Simulation summary

- interstitial O at the coincidence interface of B20 CoSi(001) with O-terminated α-quartz SiO2(0001), one solute atom per 1.54 nm², matched at 8:7 surface cells, rotated by 0°, SiO2 strained by 2.9% and 1.8%: r²SCAN (remark: not checked against measurements; an idealized interface, with no sites tried inside the SiO2; the partner has distorted; r2SCAN probably overstates its magnetism; may not be fully relaxed; the host has moments that may be an artifact; the interface was relaxed in a higher electronic state) E_seg at the most stable site, relative to a bulk CoSi interstitial site (negative = bound) -4.63 eV